DFT results

* Ta$_{3}$W$_{2}$Rh$_{3}$Si$_{4}$ in Pm: r2SCAN ΔH$_{f}$ -0.6 eV/atom
* ThMn$_{2}$Al$_{20}$ in Fd$\bar{3}$m: r2SCAN ΔH$_{f}$ -0.2 eV/atom
* Pa$_{3}$Pt$_{2}$Cd$_{4}$ in P$\bar{6}$2m: r2SCAN ΔH$_{f}$ -0.4 eV/atom
* La$_{2}$ON in P4/mmm: r2SCAN+rVV10 ΔH$_{f}$ -2.4 eV/atom
* Mo$_{2}$O$_{6}$·H$_{2}$O in Cmc2$_{1}$: r2SCAN+rVV10 ΔH$_{f}$ -1.8 eV/atom
* RhSCl in F$\bar{4}$3m: r2SCAN ΔH$_{f}$ -0.8 eV/atom
* Na$_{4}$P$_{2}$S$_{6}$ in C2/m: r2SCAN+rVV10 ΔH$_{f}$ -1.0 eV/atom
* ScCl$_{3}$ in P6$_{3}$/mcm: r2SCAN ΔH$_{f}$ -2.4 eV/atom; vs experimental value: ScCl3 (R-3): formation enthalpy = -925 kJ/mol (298 K)
* LuFe4P12 in Im-3: r2SCAN ΔH$_{f}$ -0.5 eV/atom
* RuBe$_{2}$Al in Fm$\bar{3}$m: PBEsol ΔH$_{f}$ -0.2 eV/atom
* LaH3 in Fm-3m: r2SCAN ΔH$_{f}$ -0.7 eV/atom
* CsSiBr$_{3}$ in R3m: r2SCAN+rVV10 ΔH$_{f}$ -1.1 eV/atom
* RbSbB$_{6}$O$_{12}$ in R$\bar{3}$: r2SCAN+rVV10 ΔH$_{f}$ -2.4 eV/atom
* Li2MnBr4 in Cmmm: r2SCAN+U+rVV10 ΔH$_{f}$ -1.5 eV/atom
* Mg$_{2}$SnP$_{2}$ in P$\bar{3}$m1: r2SCAN ΔH$_{f}$ -0.4 eV/atom
* tetragonal TlTcO$_{4}$: r2SCAN+rVV10 ΔH$_{f}$ -1.5 eV/atom
* Th$_{2}$N$_{2}$ClF in R3m: HSE06 ΔH$_{f}$ -2.6 eV/atom
* KCl$_{3}$·2H$_{2}$O in P$\bar{1}$: r2SCAN ΔH$_{f}$ -1.1 eV/atom
* KBe$_{4}$As$_{3}$ in P4/mmm: r2SCAN ΔH$_{f}$ -0.4 eV/atom
* Zr$_{5}$Os in C2/m: r2SCAN ΔH$_{f}$ -0.2 eV/atom
* NaLiGa$_{2}$Te$_{4}$ in I$\bar{4}$: r2SCAN+rVV10 ΔH$_{f}$ -0.7 eV/atom
* Li3IrAl2 in P-3m1: r2SCAN ΔH$_{f}$ -0.5 eV/atom
* RbBr$_{3}$ in R$\bar{3}$m: r2SCAN+rVV10 ΔH$_{f}$ -1.0 eV/atom; vs experimental value: RbBr3 (Pnma): formation enthalpy = -100 kcal/mol (298 K)
* LiSc$_{3}$Al$_{3}$Ge$_{2}$ in P$\bar{6}$2m: PBEsol ΔH$_{f}$ -0.6 eV/atom